DFT results

Q: What does r²SCAN give for an O atom (bonded to 1 Ga and 2 Zn; 3.32 Å from the defect) at an O vacancy holding one H (charge +1; as H on metal; the missing O was bonded to 2 In and 2 Zn; nearest metals In at 1.9 Å, In at 2.4 Å, Zn at 2.8 Å, Zn at 2.8 Å and Zn at 3.0 Å) in amorphous InGaZnO₄ generated with a cooling rate of 270 K/ps (remark: such values missed their lab check; a learned potential made the glass)?
A: The ¹⁷O quadrupolar coupling constant C_Q is 4.05 MHz and the asymmetry η_Q of the quadrupole coupling tensor is 0.76.